Cl-substituted, OH-terminated amorphous SiO2 (rearranged, 0.7 OH nm⁻² replaced), A = 1.45 nm² per surface cell; r2SCAN+rVV10 (remark: from a provisional projection; one patch of a glass that a learned potential made); initial mean ICOHP of intact Si–O backbonds, surface Si later bonded to 1 added Cl -8.80 eV; mean ICOHP per intact Si–O back bond in the modified surface, surface Si carrying 1 added Cl -8.74 eV